Simulation summary

Calculations on 121Sb Mössbauer spectroscopy of MnSb<sub>3</sub>(PO<sub>4</sub>)<sub>4</sub> (space group Pm) with r2SCAN meta-GGA yield a ⟨δ⟩ relative to InSb of -7.80 mm/s.